Simulation summary

H-terminated Si₀.₅Ge₀.₅(100)-(2×1) (one H per dimer atom), reaction Ge-H* + SiHCl3 → Ge-Cl* + SiH2Cl2, 1.22 nm² periodic slab model
functional: r2SCAN+rVV10
remark: one random arrangement of the alloy
Ge–Cl separation at the saddle point for the bond that forms: 2.69 Å
Si–H separation at the saddle point for the bond that forms: 1.53 Å
d_TS(Ge–H) of the bond cleaved in the reaction: 1.90 Å
d_TS(Si–Cl) of the bond cleaved in the reaction: 2.49 Å
minimum possible magnitude of the transition state's imaginary frequency: 135 cm^-1
zero-point energy correction to the transition-state energy relative to the separated reactants: 0.00 eV

Si(111):H (1 H per top Si), etch step (*Si)GeH2Cl + HCl(g) → *SiH + GeH2Cl2(g) (HCl breaking the last Ge-Si back bond), lateral cell size: 1.15 nm²
functional: r2SCAN+rVV10
Ge-Cl distance at the transition state (a bond that the reaction forms): 2.76 Å
Si-H distance at the transition state (a bond that the reaction forms): 1.72 Å
scissile Cl–H bond length in the transition structure: 1.89 Å
scissile Ge–Si bond length in the transition structure: 2.75 Å
TS imag. freq. (lower limit): 585 cm^-1

H-passivated Ge(100)-2×1 with each dimer atom bonded to one H, reaction Ge-H* + GeCl4 → Ge-Cl* + GeHCl3, 1.28 nm² periodic slab model
functional: r2SCAN+rVV10
Ge–Cl separation at the saddle point for the bond that forms: 2.77 Å
Ge–H separation at the saddle point for the bond that forms: 1.60 Å
d_TS(Ge–H) of the bond cleaved in the reaction: 1.86 Å
minimum possible magnitude of the transition state's imaginary frequency: 124 cm^-1